With r²SCAN, we obtain for AgSnGeO5 (C2/c) an abs(m_spin) on Ag (SOC) of 0.45 μ_B.
Calculations on CeCoPa2O8 (P2/m) with r²SCAN+U yield an abs(m_spin) on Co (SOC) of 2.61 μ_B.
Calculations on ScFe6Sn6 (P6/mmm) with r²SCAN yield an abs(m_spin) on Fe (SOC) of 2.69 μ_B.
Calculations on Mn3WO6 (R3) with r²SCAN+U yield an abs(m_spin) on Mn (SOC) of 4.14 μ_B and a spin contribution to the total magnetic moment with SOC of 5.00 μB per formula unit.